Simulation summary

DFT-LDA predicts that the (110) facet of orthorhombic Hg1 Se1 Te1 Zn1 (Pmn2₁) (7.7 Å film) has a surface energy of 0.49 J m-2. DFT (PBEsol) gives the (100) facet of orthorhombic Ru1 Si1 Ti1 (Pnma) (6.0 Å film) a surface energy of 2.74 J m-2. r2SCAN meta-GGA gives the (11-20) surface of Zn5SSe3Te (R3m) (6.0 Å film) a surface energy of 0.40 J m-2. mBEEF predicts that the (100) facet of tetragonal Mo1 Ni2 Pt1 (I4/mmm) (5.6 Å film) has a work function of 4.81 eV. DFT (PBEsol) predicts that the point defect Cu_Pd in tetragonal Ca1 Ge2 Pd1 Ru1 (I4̄m2) (1 in 5) has a ΔE_sub of 1.27 eV. HSE06+D3(BJ) gives a neutral Se vacancy in ZrNbSe2Te2 (P2/m) (24-atom cell) a density of states within about 0.4 eV of the Fermi energy of 0.328 states/eV per atom. DFT (PBEsol) predicts that Ca2PtSi (R3m) has a density of states within about 0.4 eV of the Fermi energy of 0.677 states/eV per atom. WC gives the point defect Ag_Pd in orthorhombic Cl1 F3 K2 Pd1 (Amm2) (1 in 4) a total magnetic moment per cell of 1 μ_B and a largest on-site spin moment of 0.441 μ_B. r2SCAN+D3(BJ)-ATM predicts that the (110) surface of Ti2NbCN2 (I4/mmm) (8.6 Å film) has a work function of 3.08 eV. BEEF-vdW predicts that the point defect Hᵢ[0] in tetragonal In1 Se3 Y4 (I4/mmm) (32-atom cell) has a density of states within about 0.4 eV of the Fermi energy of 0.322 states/eV per atom. SCAN+rVV10 gives the point defect N_O (site 1 of 3) in monoclinic K2 O5 S2 (P2₁/m) (1 in 20) a total magnetic moment per cell of 1 μ_B and a largest on-site spin moment of 0.188 μ_B. rVV10 gives Li2Ba2ZrS5 (C2/m) a calculated smallest direct gap of 1.320 eV. BEEF-vdW gives a neutral O interstitial in Ca2Au3Ga4Al (P-4m2) (30-atom cell, from the pure elements) (remark: doubtful: it includes the strain energy of another functional's geometry) an E_f of -3.06 eV. HSE06 hybrid DFT gives the point defect Fe_Al[0] in cubic ordered FeGa₀.₅Al₀.₅ (Fm3̄m) (32-atom cell, from the pure elements) (remark: doubtful: it includes the strain energy of another functional's geometry) an E_f of -3.82 eV. DFT (PBEsol) gives monoclinic Ga2 S1 Se1 Te1 (Cm) a frequency of the lowest Γ-point optical mode (negative values denote imaginary frequencies) of 45.64 cm⁻¹. r2SCAN meta-GGA predicts that the point defect V_S[0] (site 1 of 2) in a sheet of Mo3 S2 Se4 (27-atom cell) (remark: doubtful) has a VBM depth below vacuum of 5.20 eV.